Calculated properties

hexagonal LiO | PBEsol | heat of formation: -1.45 eV/atom [measured: formation enthalpy = -634.3 kJ/mol for Li2O2, or -1.644 eV/atom (298.15 K)]
Mn-Al compound MnAl (No. 63) | r2SCAN | average volume per atom: 14.3 Å³ per atom
Mg-Co compound Mg4Co (No. 87) | WC | heat of formation: 0.09 eV/atom
barium strontium magnesium oxide BaSr2MgO (No. 123) | SevenNet-0 (machine-learned potential) | average volume per atom: 31.6 Å³ per atom
Sc2S2Te (Immm), +4.5% biaxial strain in the (100) plane | r2SCAN (remark: without LO-TO splitting) | ω_max(Γ): 293 1/cm
Cd2GeTe4 (No. 82), keeping the Hg2GeTe4 lattice | r2SCAN (remark: without LO-TO splitting) | ω_max(Γ): 233 1/cm
Ta-Nb-W compound Ta4NbW (No. 12), +0.8% (010) biaxial strain | r2SCAN | average volume per atom: 17.8 Å³ per atom
Hf-Zr-Pd compound HfZrPd4 (No. 65) | WC | DOS within ~0.4 eV of EF: 0.544 states/eV per atom
Sc-Au-Cu compound Sc4AuCu3 (No. 123), keeping the Sc4AuZn3 lattice | HSEsol | DOS within ~0.2 eV of EF: 0.572 states/eV per atom
sodium calcium arsenide NaCaAs (No. 216) | SCAN | average volume per atom: 27.5 Å³ per atom
niobium aluminum indium carbide Nb6Al2InC3 (No. 8) | r2SCAN+SOC | DOS within ~0.4 eV of EF: 0.352 states/eV per atom
Sr-Sn compound SrSn2 (No. 164) | r2SCAN | lowest zone-centre optic mode frequency (negative when imaginary): 98.06 1/cm